Q: What does rev-vdW-DF2 give for atomic Si on ferromagnetic Ni(111) facets (2.1 Si atoms per nm², energetically preferred site)?
A: The largest displacement of a host atom is 0.06 Å and the strain energy of the host lattice is 0.05 eV.

Q: What does rev-vdW-DF2 give for the S/Ti(0001) penetration TS (S coverage 1.9 atoms/nm², between the most stable surface site and the most stable subsurface site up to 2.15 Å deep) (remark: magnetic, but relaxed without spin; a whole plane shifted sideways, so it may depend on the slab's size)?
A: The largest displacement of a host atom is 0.97 Å and the strain energy of the host lattice is 1.86 eV.

Task: estimate the rev-vdW-DF2 result for interstitial O in the subsurface of Si-terminated TaSi2(10-12) (10 O* per cell, areal density 9.8 nm⁻², weakest-binding one moved to its minimum-energy site in the first 2.15 Å under the surface, other O* staying adsorbed).
Answer: largest displacement of a host atom (in the cell, from all its O atoms together) 1.34 Å and strain energy of the host lattice (in the cell, from all its O atoms together) 6.18 eV

Task: estimate the rev-vdW-DF2 result for F at a subsurface interstitial site of the Si-terminated hexagonal-phase MoSi2(10-11) surface (4 F* per cell, areal density 5.6 nm⁻², weakest-binding one moved to its minimum-energy site 2.15–4.3 Å under the surface, other F* staying adsorbed) (remark: metastable, as a structure with a displaced host atom lies lower).
Answer: largest displacement of a host atom (in the cell, from all its F atoms together) 0.77 Å and strain energy of the host lattice (in the cell, from all its F atoms together) 2.87 eV